According to DFT (PBEsol), Ga2SiO5 [Pnma] (at 3 GPa) has an electron effective mass m* of 0.35 m0.

According to DFT (PBEsol), PtCd2O4 [#65] (remark: doubtful: the gap is so narrow that the bands may be inverted) has an electron effective mass m* of 0.26 m0.

According to DFT (r2SCAN), GaInO3 [#169] has an electron effective mass m* of 0.33 m0.

According to BLYP, indium(II) sulfide (InS) [#58] (+1.5% shear strain between [010] and [001]) has an electron effective mass m* of 0.34 m0. In the lab, unstrained InS (orthorhombic, Pnnm) shows an electron mass of 0.4 m_e.

At the DFT (r2SCAN) level, C4H5N2O3P [#14] (at 4 GPa) shows an electron effective mass m* of 2.03 m0.

According to SCAN+rVV10, PtSSe [#186] (on the lattice of HfSSe) has an electron effective mass m* of 0.34 m0.

At the vdW-DF level, Zn2Cd3Te4Se [#8] shows an electron effective mass m* of 0.07 m0.

At the DFT (r2SCAN) level, GaAl3Cd2Te8 [#5] shows an electron effective mass m* of 0.50 m0.

At the r2SCAN+D3(BJ) level, carbon diselenide (CSe2) [#136] (at 4.5 GPa) shows an electron effective mass m* of 0.58 m0.

At the r2SCAN+D3(BJ) level, CaAsO3 [R-3] shows an electron effective mass m* of 0.40 m0.

According to DFT (r2SCAN), PdSrSb2O6 [#146] has an electron effective mass m* of 1.14 m0.

At the vdW-DF level, C6H12Cl2HgN4Se3 [#2] shows an electron effective mass m* of 1.85 m0.

At the WC level, KCs2HS2O8 [#12] shows an electron effective mass m* of 0.48 m0.

According to GAM, indium gallium zinc oxide (InGaZnO4) [#160] (-3% biaxial strain in the (11-20) plane) has an electron effective mass m* of 0.20 m0. Measurements on unstrained InGaZnO4 (amorphous) find an electron mass of 0.34 m_e.

According to r2SCAN+rVV10, SnTiHfS6 [#156] has an electron effective mass m* of 0.99 m0.

At the DFT (PBEsol) level, Ti2LaKO6 [#38] (remark: doubtful) shows an electron effective mass m* of 0.60 m0.

At the DFT (PBEsol) level, iron trigallide (FeGa3) [#136] (+0.75% uniaxial strain along [100]) shows an electron effective mass m* of 0.90 m0.

At the DFT (r2SCAN) level, Cs2SnF4I2 [I4/mmm] shows an electron effective mass m* of 0.50 m0.

At the rev-vdW-DF2 level, AuS2Cl [#20] (-0.5% uniaxial strain along [100]) shows an electron effective mass m* of 0.42 m0.

At the hybrid DFT (HSE06) level, WRb4O5 [#79] shows an electron effective mass m* of 0.58 m0.

According to rSCAN, ZrPbP2O8 [#12] (remark: doubtful) has an electron effective mass m* of 1.84 m0.

At the DFT (r2SCAN) level, CuPN2 [#122] (-0.8% biaxial strain in the (100) plane) shows an electron effective mass m* of 0.40 m0.

At the r2SCAN+rVV10 level, Sc2SeTe2 [#160] (-2.4% biaxial strain in the (0001) plane) shows an electron effective mass m* of 0.47 m0.

At the hybrid DFT (HSE06) level, TaSr2NO3 [#71] (at 4 GPa) (remark: doubtful) shows an electron effective mass m* of 0.28 m0.

According to r2SCAN+D3(BJ), C10H12N2O8S2 [#2] (remark: doubtful) has an electron effective mass m* of 5.79 m0.

According to rVV10, CClN [#107] has an electron effective mass m* of 0.89 m0.

At the optPBE-vdW level, TiGeO4 [#8] (remark: doubtful) shows an electron effective mass m* of 5.93 m0.

According to rVV10, C2H6Cd [P21/c] (on the lattice of C2H6Zn) (remark: doubtful) has an electron effective mass m* of 0.92 m0.

According to TM, ordered Al0.5Ga0.5Te [#8] (+3% biaxial strain in the (001) plane) (remark: doubtful) has an electron effective mass m* of 0.30 m0.

According to DFT (PBEsol), tetragonal tungstia [#129] (+4.5% shear strain between [100] and [001]) (remark: doubtful) has an electron effective mass m* of 0.24 m0. Experiment gives unstrained WO3 (P21/c) an electron mass of 0.9 m_e (298 K, approximate value).

According to DFT (r2SCAN), CdAg3KC6N6 [#149] (+1% biaxial strain in the (0001) plane) has an electron effective mass m* of 0.58 m0.

At the HSE06+D3 level, C22H14N2 [P21/c] shows an electron effective mass m* of 1.49 m0.